compound & symmetry & case & observed & theory & E$_{vac}$ − E$_F$ [eV] \\
\hline
CaYNiGa3 & I-4m2 & (001) surface, no spin & - & r2SCAN & 2.51 \\
V$_5$Si$_3$ & #140 & (321) surface & - & r2SCAN & 4.22 \\
LaRuSi2 & Cmcm & (130) surface & - & r2SCAN & 4.13 \\
LaTiN2 & P4/nmm & (101) surface & - & PBEsol & 2.50 \\
Mg$_2$Pd$_6$B & #225 & (331) surface & - & r2SCAN & 4.29 \\
NiSi$_2$ & #225 & (111) surface, no spin & NiSi2 (Fm-3m): work function 5.03 eV & r2SCAN & 4.66 \\
Mn$_2$Co$_2$Ni$_2$SnGe & #166 & (10-11) surface & - & r2SCAN & 4.23 \\
A15 Zr3Sn & Pm-3n & (211) surface & - & r2SCAN & 3.61 \\
TaBe2 & Fd-3m & (211) surface & - & r2SCAN & 4.21 \\
Ba$_6$PdCu & #163 & (10-10) surface, another cut & - & r2SCAN & 2.31 \\
T2-phase Ta$_5$GeB$_2$ & - & (001) surface & - & r2SCAN & 4.57 \\
Nb$_3$N & #62 & (001) surface & - & r2SCAN & 3.55 \\